DFT results

Formula	Symmetry	System	Functional	Remark	Result
Bi2P4O13	C2/c	-	r²SCAN	-	compression modulus 51 GPa
monoclinic HoCrO4Br	C2/m, monoclinic	-	r2SCAN+rVV10	-	calculated density 5.33 g/cm3; energy above the convex hull of competing phases 20 meV atom⁻¹
monoclinic SrMgAs2O7(10-2)	P2_1/c, monoclinic	-	r²SCAN	-	surface energy 0.82 J m-2
PbZrO3	Pbam	interstitial Cu	the study of a defect (r2SCAN, against HSE06's band edges)	-	ΔHf of the defect at EF = E_VBM + Eg/2 in its most favorable growth limit 1.31 eV; interstitial E_f at EF = Eg/2 (elemental chemical potential) 1.31 eV
tetragonal CdAl4Sb4S	I-4, tetragonal	-	HSE06	-	net magnetic moment μ 0.00 μB/atom
La3AsN2	Pmmn	(130) surface	r²SCAN	perhaps lowered by a distortion	surface energy 0.79 J m-2
triclinic Ga2Si3O8	P-1, triclinic	-	r²SCAN	-	formation energy -2.54 eV atom⁻¹
Ni3Sb	Pmmn	(110) surface, no spin	r²SCAN	-	surface energy 1.01 J m-2
trigonal Rb2PtC2	P-3m1, trigonal	start: r²SCAN	GW (G0W0 from r2SCAN)	-	theoretical bandgap energy 2.14 eV
orthorhombic SrGa2Te2Se2	Cccm, orthorhombic	-	HSE06	-	theoretical bandgap energy 1.85 eV
monoclinic In2V2O7	C2/m, monoclinic	-	r2SCANh	-	theoretical bandgap energy 1.30 eV
monoclinic Ti4Cd2O	C2/m, monoclinic	-	r²SCAN	-	V/N 16.1 Å^3/atom